Calculated properties

Q: What does DFT-r2SCAN give for wurtzite-type GaN with zinc substituted on 12.5% and hafnium on 12.5% of the cation sites (stress-free, one quasi-random Ga36Zn6Hf6N48 cell) (remark: not checked against measurements)?
A: The a-axis lattice constant is 3.249 Å and the unit-cell edge c is 5.212 Å.